## amorphous SiO2 with 4.1 OH/nm², reaction [C11H19O2]* + Hf(NMe2)4 → NMe2* + [C11H19O2]Hf(NMe2)3 (Hf(NMe2)4 = tetrakis(dimethylamido)hafnium) at a full inhibitor layer of 2,2,6,6-tetramethyl-3,5-heptanedione (enol) (bound by Hthd + OH* → C11H19O2* + H2O; 1.4 per nm²), 1.45 nm² periodic slab model
r2SCAN+rVV10 results
remark: one patch of a glass that a learned potential made; the reference layer relaxed to a lower form; the slab has a lower form
net Bader charge of the reacting Si atom at the TS: 3.30 e
net Bader charge of the reacting O atom at the TS: -1.46 e
net Bader charge of the reacting Hf atom at the TS: 2.50 e
net Bader charge of the reacting N atom at the TS: -1.19 e

## non-crystalline Si3N4 with 4.3 surface NH2 and 4.3 surface NH per square nanometer, reaction [CHO2]* + Hf(NMe2)4 → NMe2* + [CHO2]Hf(NMe2)3 (Hf(NMe2)4 = tetrakis(dimethylamido)hafnium) at a full inhibitor layer of HCOOH (bound by HCOOH + NH2* → CHO2* + NH3; 4.3 per nm²), 1.16 nm² periodic slab model
r2SCAN+rVV10 results
remark: an unconfirmed saddle; one patch of a glass that a learned potential made; other bonds change too; the slab has a lower form
net Bader charge of the reacting Si atom at the TS: 3.11 e
net Bader charge of the reacting O atom at the TS: -1.33 e
net Bader charge of the reacting Hf atom at the TS: 2.48 e
net Bader charge of the reacting N atom at the TS: -1.60 e